First-principles data

Pb4SrTe5 (R-3m), -0.8% (0001) biaxial strain | PBEsol | effective mass of electrons 0.15 m_e
Ni5Ag4 (I4/mmm) | LDA | net magnetic moment μ 0.21 μB per atom
AgCuSe6 (C2/m), -2% (100) biaxial strain | vdW-DF2 | D(E) averaged from about 0.2 eV below to about 0.2 eV above E_F 0.368 states/eV per atom
AlGeTaO6 (P4_2nm) | evGW@r²SCAN | calculated minimum direct band gap 4.570 eV
μ-Nb6Fe7 (R-3m) | r2SCAN | average volume per atom 14.5 Å3/atom
RuPt4Ni3 (I4/mmm) | LDA (remark: doubtful: it includes the strain energy of another functional's geometry) | E_form 0.00 eV per atom
Cd4S3Se (Pmc21) | PBEsol+D3(BJ) (remark: doubtful: it includes the strain energy of another functional's geometry) | E_form -0.62 eV per atom
Zr2Co2Cu (C2/c) | PET-OMat-S (machine-learned potential) | lowest Γ-point phonon frequency excluding acoustic modes (imaginary reported as negative) 86.23 cm^-1
PbO (Fm-3m) | LDA | longitudinal sound velocity v_l (polycrystalline) 3.882 km/s | S-wave velocity of the polycrystalline material 1.945 km/s | elastic Debye temperature θ_D 253.2 K
Mg4CeNdSi4 (I4/mmm) | PBEsol | D(E) averaged from about 0.2 eV below to about 0.2 eV above E_F 1.371 states/eV per atom | electron spin polarization in an energy window around E_F 68.73 % | largest atomic spin magnetic moment 3.269 μB
Cu9Hg2Ge (P4/mmm) | WC | average volume per atom 13.1 Å3/atom
CoPdNi6 (P-6m2) | r2SCAN | calculated VBM–CBM gap 0.00 eV
Ta5Al (Cmmm), ε = +2.25% along [010], all other strain components zero | EAM (force field) (remark: doubtful: it relaxed to a cell whose proportions differ from the given one's by over 8%) | strain energy 7.114 meV/atom | axial stress under uniaxial loading (tensile positive) 5.495 GPa
SeO2 (P2_12_12_1), +2.4% shear, axes [100] and [001] | r²SCAN+D3(BJ) (remark: doubtful) | harmonic average of the effective mass of holes over crystal directions 4.565 m_e
Y2ScZn6Al6 (Fmmm), +2.4% uniaxial strain along [001] | LDA | calculated VBM–CBM gap 0.00 eV
Sc5SeS4 (Immm) | PBEsol | average volume per atom 17.6 Å3/atom
Pb2ScBiO6 (Fm-3m) | r2SCAN (remark: doubtful) | harmonic average of the effective mass of holes over crystal directions 1.566 m_e
kesterite Cu2ZnGeTe4, +0.5% [001] uniaxial strain | PBEsol | strain energy 0.052 meV/atom | axial stress under uniaxial loading (tensile positive) 0.227 GPa
B11 TiAu | MN15-L | D(E) averaged from about 0.2 eV below to about 0.2 eV above E_F 0.496 states/eV per atom | average electron speed at the Fermi level 4.461 10⁵ m/s
RhNiPt2Al4 (Imm2), -0.8% uniaxial strain along [010] | r2SCAN | D(E) averaged from about 0.4 eV below to about 0.4 eV above E_F 0.402 states/eV per atom | strain energy 0.097 meV/atom | axial stress under uniaxial loading (tensile positive) -0.233 GPa
Ga2AlP3 (Cm), -1% (010) biaxial strain | mBJ (remark: doubtful) | effective mass of electrons 0.36 m_e
RbCuCaS2 (Cmme) | TM | effective mass of electrons 0.76 m_e
CaS2C2O6F6 (R-3), +1.2% biaxial strain in the (0001) plane | HSE06+D3(BJ) | calculated minimum direct band gap 8.696 eV
Ba2OsP2 (I4/mmm), at 4 GPa | r²SCAN+SOC | net magnetic moment μ 0.06 μB per atom